Simulation summary

amorphous InGaZnO4 (cooled at 270 K/ps), O vacancy (charge +2)
functional: r2SCAN meta-GGA
remark: not checked against measurements; a learned potential made the glass; without the cell's charged background, about 0.2 eV higher per unit of positive charge; with the core hole its sign may differ; some sites aren't minima in HSE06; some sites include a lasting rearrangement of the glass
initial-state O 1s binding-energy shift (averaged over the O within 4 Å of the defect, relative to the same atoms without it, mean over 32 sites): 0.19 eV
initial-state O 1s binding-energy shift (averaged over the O within 4 Å of the defect, relative to the same atoms without it, lowest of 32 sites): -0.13 eV
initial-state O 1s binding-energy shift (averaged over the O within 4 Å of the defect, relative to the same atoms without it, highest of 32 sites): 0.49 eV